DyTiGe, (001)-oriented film, ca. 8 Å thick, outermost dysprosium exchanged for lutetium
functional: HLE17
E_vac − E_F: 3.1 eV

V₂Mo₂Ge₃Si₅ (Amm2), Ti substitutional on vanadium (next to 3 Ge and 7 Si), on 1 of 6 sublattice sites
functional: r²SCAN+rVV10
substitution energy: -0.1 eV